First-principles data

1. SnVS4 (space group Cmmm): DFT (r2SCAN) DOS near EF (about ±0.2 eV) 0.277 states/eV per atom, spin polarization near the Fermi level 69.58 %, max. atomic spin moment ms 1.322 μB
2. AlBP2 (space group P-6m2): PBE+D3(BJ) volume 23 Å³/atom
3. WMoSe4 (space group P-6m2), +1.2% biaxial strain in the (0001) plane: rev-vdW-DF2 volume 21 Å³/atom
4. ordered In0.5Ga0.5P0.5As0.5 (space group R3m), under biaxial strain of +2.4% in the (0001) plane: PET-MAD-S 1.6 (machine-learned potential) lowest optical phonon frequency at Γ (imaginary shown as negative) 61.35 cm^-1
5. ordered Mg0.5Zn0.5O (space group R3m), under biaxial strain of +1.6% in the (0001) plane, other dimensions fixed: DFT-PBE low-frequency dielectric constant 8
6. PbSiCSn (space group R3m), at 1.5 GPa: DFT (LDA) DOS near EF (about ±0.2 eV) 0.315 states/eV per atom
7. hexagonal BN, under biaxial strain of -2.4% in the (0001) plane: non-SCC DFTB+LJ (tight binding) calculated electronic band gap 3.5 eV [expt.: unstrained BN (hexagonal, P63/mmc): band gap 6.4 eV (approximate)]
8. Nb2SrBa3O9 (space group P-3m1), under biaxial strain of +3% in the (0001) plane: vdW-DF-cx calculated Eg (direct) 2.761 eV
9. TaLaO4 (space group Pmn21): PBE0@PBE calculated electronic band gap 6.4 eV
10. ordered Mg0.25Zn0.75O (space group Cm), +2% axial strain in the [001] direction: PW91 volume 12 Å³/atom
11. ordered BaTi0.5Zr0.5O3 (space group P4mm): DFT-PBEsol calculated Eg (direct) 2.405 eV
12. SnFeOs2 (space group Fm-3m): PET-OMat-S (machine-learned potential) E_form 0.4 eV per atom
13. HgEuCl4 (space group I41/a): PBE+U volume 29 Å³/atom
14. CoCdCr4O8 (space group F-43m): DFT (LDA) (remark: not the ground state) max. atomic spin moment ms 2.701 μB
15. SnS2, 2D slab, biaxial in-plane strain ε = +1.5%: DFT-PBE lowest optical phonon frequency at Γ (imaginary shown as negative) 185.2 cm^-1
16. ordered Ge0.25Si0.75 (space group P3m1), under biaxial strain of +2.4% in the (0001) plane: Tersoff (force field) volume 21 Å³/atom